First-principles data

compound	system	theory	remark	result
indium zinc oxide (amorphous, 1 In per 1 Zn)	Zn atom (bonded to 4 O; 2.25 Å from the defect) at an O vacancy holding two H (charge +2; as one H on metal and a hydroxyl; the missing O was bonded to 2 In and 2 Zn; nearest metals Zn at 1.9 Å, In at 2.1 Å, Zn at 2.6 Å, In at 3.0 Å and In at 3.6 Å)	DFT-r2SCAN	not checked against measurements; a learned potential made the glass; without the cell's charged background, about 0.2 eV higher per unit of positive charge; with the core hole its sign may differ	initial-state ΔBE(Zn 1s) vs. the Zn mean in the defect-free film 0.06 eV; initial-state ΔBE(Zn 1s) vs. the same atom without the defect 0.23 eV
the gas-phase dissociative ionization e⁻ + CoFCl(tmeda) → CoF(tmeda) + Cl⁺ + 2 e⁻	tmeda: tetramethylethylenediamine	r2SCAN-D4//ωB97X-D3(BJ)	not checked against measurements	thermochemical onset at 0 K 17.46 eV
baddeleyite-type HfO2	Sn_Hf–C_O, O sublattice position coordinated by 4 Hf atoms, mean separation 2.20 Å, total spin magnetization 2 μB (charge state 0), 1 μB (charge state -1), metastable state of the 0 defect	DD-r2SCAN	one charge is never the lowest (negative U); the host also self-traps holes; such values missed their lab check	vertical optical emission energy, defect to valence band, charge -1 before capture 2.10 eV; E_abs for hole photoemission to the valence band from q = 0 (vertical) 4.17 eV
hydroxylated monoclinic ZrO2(-111), with 4.5 bridging OH per nm²	surface Zr atom (bonded to 6 O, and to N of the adsorbate; 1.4 Å below the adsorbate-free surface's top heavy atom) beside intact adsorbed Hf(NMe2)4, coverage 0.75 per nm²	r2SCAN on r2SCAN+rVV10 geometries	a bond of the surface opens	Zr Bader charge (ground state) 2.65 e; final-state partial charge on Zr from Bader analysis, including the charge of the core hole 2.67 e